- Au2CsO2Rb [Amm2]: r2SCAN+rVV10 energy separation ΔE to the next valence band 0.05 eV
- La3PS6 [Cmc21]: r2SCAN+rVV10 energy separation ΔE to the next valence band 0.00 eV
- BaO5TeZn [C2/c]: r²SCAN energy separation ΔE to the next valence band 0.01 eV
- Rb2IBr [R-3m]: r2SCAN+rVV10 energy separation ΔE to the next valence band 0.00 eV
- AlAsO3 [R-3]: r2SCAN+rVV10 energy separation ΔE to the next valence band 1.11 eV
- Sb3AsS6 [P21/m]: r2SCAN+rVV10 energy separation ΔE to the next valence band 0.17 eV
- BrCsF2Tl2 [P21/m]: r2SCAN+rVV10 energy separation ΔE to the next valence band 0.13 eV
- C2H8N6O2 [Pna21]: r2SCAN+rVV10 energy separation ΔE to the next valence band 0.00 eV
- ordered In0.5Al0.5Sb [I-42d]: r2SCAN+rVV10 energy separation ΔE to the next valence band 0.00 eV
- Sc4N2Se3 [C2/m]: r²SCAN energy separation ΔE to the next valence band 0.00 eV
- SmTe6Tl9 [I4/m]: r2SCAN+rVV10 energy separation ΔE to the next valence band 0.60 eV
- C8H20NiO4P2S4 [P21/c]: r2SCAN+rVV10 energy separation ΔE to the next valence band 0.00 eV
- B2Cs3O6Y [P-3m1]: r²SCAN energy separation ΔE to the next valence band 0.24 eV
- ordered BCl2I [Pm]: r2SCAN+rVV10 energy separation ΔE to the next valence band 0.51 eV
- K3Rb3S2Se4 [P-62m]: r2SCAN+rVV10 energy separation ΔE to the next valence band 0.00 eV
- Ag3InF6 [R-3c]: r²SCAN energy separation ΔE to the next valence band 0.00 eV